formula & system & theory & remark & infrared intensity (per cell, field normal to the surface) [km/mol] \\
\hline
pristine Mo(110) slab & band of the symmetric Mo-O stretch of O bonded to three Mo (one mode per cell) at the reacting site after the step OH* → O* + H* (earlier: OH is adsorbed alone), lateral cell size 1.1 nm² & rev-vdW-DF2 & not checked against measurements; the product may have lower forms & 4.0 \\